First-principles data

GaZn₂O₂N (space group P6₃mc, #186), temperature: 300 / DFT (r2SCAN) / r2SCAN-BTE phonon thermal conductivity at 300 K, maximised over all directions 52.23 W/(m·K) / κ_L (avg., isotopically pure, 300 K, r2SCAN-BTE) 51.09 W/(m·K) / relative weight of four-phonon processes in the scattering of heat-conducting phonons at 300 K (r2SCAN Boltzmann transport) 8.7 % / mean free path above which phonons carry half of the heat at 300 K (Boltzmann transport, r²SCAN) 193.2 nm / BTE-calculated LTC along the a axis at 300 K using r2SCAN 52.23 W/(m·K) / b-axis κ_l at T = 300 K obtained by solving the BTE with the r²SCAN functional 52.23 W/(m·K)
Fe2Cr3O12 (space group P21/c), temperature: 300 / DFT (r2SCAN) (remark: without scattering by spins) / r2SCAN-BTE phonon thermal conductivity at 300 K, maximised over all directions 1.17 W/(m·K) / κ_L (avg., isotopically pure, 300 K, r2SCAN-BTE) 1.11 W/(m·K) / BTE-calculated LTC along the a axis at 300 K using r2SCAN 1.14 W/(m·K) / b-axis κ_l at T = 300 K obtained by solving the BTE with the r²SCAN functional 1.17 W/(m·K) / κ_L along c at 300 K (r2SCAN-BTE) 1.03 W/(m·K)